ordered Mg0.25Cd0.75S0.5Te0.5 [Amm2] by HSE12 → bulk modulus 49 GPa
CuAgHgGeS4 [I-4] by PET-OMat-S (machine-learned potential) → bulk modulus 61 GPa
BeCd3TeSe3 [R3m] by BEEF-vdW → bulk modulus 45 GPa
intermetallic Pd3InCu2 [P-3m1] by MACE-MPA-0 (machine-learned potential) → bulk modulus 121 GPa
InB4NSb4 [R3m] by PET-MAD-S 1.6 (machine-learned potential) → bulk modulus 97 GPa
MgHg2S3 [Cc] by GGA-PBEsol → bulk modulus 59 GPa
intermetallic TaPt3 [Pm-3m] by GGA-PBEsol → bulk modulus 290 GPa
RbIrTe2 (rubidium iridium telluride) [P-3m1] by PET-OMAD-S (machine-learned potential) → bulk modulus 49 GPa
Y3In [P4/mmm] by GGA-PBEsol → bulk modulus 48 GPa
InGaBi2O8 [P-1] by GGA-PBEsol → bulk modulus 149 GPa
ZrV3In2C2 (zirconium vanadium indium carbide) [P3m1] by PET-MAD-S 1.6 (machine-learned potential) → bulk modulus 130 GPa
ordered ZnIn1.5Ga0.5O4 [R-3m] by GGA-PBEsol → bulk modulus 155 GPa
CaZr2SeO8 [Cmmm] by HISS → bulk modulus 206 GPa
intermetallic LaPtSn3 [I4mm] by GGA-PBEsol → bulk modulus 81 GPa
BaMg4Ga2Al [P4/mmm] by HSE06 hybrid DFT → bulk modulus 40 GPa
TiNiGe (titanium nickel germanide) [P4/nmm] by GGA-PBEsol → bulk modulus 165 GPa
InGaAs2O8 [P-1] by GGA-PBEsol → bulk modulus 193 GPa
MgMo4AlC2 [P-6m2] by GGA-PBEsol → bulk modulus 172 GPa
Nb6CN2 [P312] by HSE06 hybrid DFT → bulk modulus 281 GPa
ordered Al0.5Ga0.5P0.25As0.5Sb0.25 [P1] by GFN1-xTB (tight binding) → bulk modulus 64 GPa
PbSi7 (lead silicide) [Cmm2] by r2SCAN meta-GGA → bulk modulus 75 GPa
LuRu3B (lutetium ruthenium boride) [Pm-3m] by GGA-PBEsol → bulk modulus 220 GPa
ordered Ga0.5Al0.5Bi [I-42d] by GGA-PBEsol → bulk modulus 42 GPa
MgLaNi2As2 (magnesium lanthanum nickel arsenide) [P-3m1] by HSE06 hybrid DFT → bulk modulus 110 GPa
Y4SeS3Cl4 [Fmm2] by MACE-MPA-0+D3(BJ) (machine-learned potential) → bulk modulus 27 GPa
Pb5GeTe6 [C2/m] by GGA-PBEsol → bulk modulus 46 GPa
MgHg5S5Se [Cm] by GGA-PBEsol → bulk modulus 58 GPa
MgY2ScP (magnesium yttrium scandium phosphide) [P4/mmm] by HSE06 hybrid DFT → bulk modulus 61 GPa
ordered Mg0.5Cd0.5O [I-42d] by GGA-PBEsol → bulk modulus 112 GPa
ordered Na0.5Li0.5SrCl3 [R3] by PET-OMAD-S (machine-learned potential) → bulk modulus 21 GPa
ordered Mg0.5Cd0.25Zn0.25O [I-42m] by PET-OMAD-S+D3(BJ) (machine-learned potential) → bulk modulus 125 GPa
HfTi2CuAu2Al3 [Amm2] by SevenNet-0 (machine-learned potential) → bulk modulus 135 GPa